Simulation summary

crystal, symmetry, system, theory, remark, result
ZnInNO, Pca21, -, mBEEF, -, threshold energy for strong absorption (10 per micrometer) 2.237 eV; optical reflectivity at a wavelength of 589 nm 17.27 %; index of refraction at 589 nm 2.326; extinction coefficient κ (λ = 589 nm) 0.429; index of refraction at 193 nm 2.074; extinction coefficient κ (λ = 193 nm) 0.890
TiCu7Al5, "C2, #5", -, HISS, -, average DOS within approximately ±0.4 eV of the Fermi level 0.234 states/eV per atom
Pb3SSeTe, "P21/m, #11", -, HSE06, -, lattice parameter a 8.791 Å; b lattice parameter 4.389 Å; lattice constant c 11.07 Å; density 6.712 g/cc; mean nearest-neighbour distance 2.857 Å; β angle of the conventional unit cell 94.45 °
Hf3Ti2W, "Cmmm, #65", -, r2SCAN+SOC, -, calculated Eg 0.00 eV
Ti4GaGeN2, "P-6m2, #187", "Pb_Ga, on 1 of 4 sublattice sites", rev-vdW-DF2, doubtful: it includes the strain energy of another functional's geometry, substitutional energy 1.27 eV
FrY2F7, "Cmmm, #65", "O_F (site 2 of 3), on 1 of 21 sublattice sites", DD-PBE0, -, calculated energy separation between the highest filled and lowest empty states 7.188 eV; total spin magnetic moment of the cell 1 Bohr magnetons; maximum spin magnetic moment on a single atom 0.908 Bohr magnetons
ZrCuGaGe, "P4/nmm, #129", "H_i^{×}, 32-atom supercell, referenced to the pure elements", LDA, doubtful: it includes the strain energy of another functional's geometry, formation energy -0.20 eV
LaAuO3(100), "P21/m, #11", 3.8 Å thick film, r2SCAN, -, electron affinity χ 2.26 eV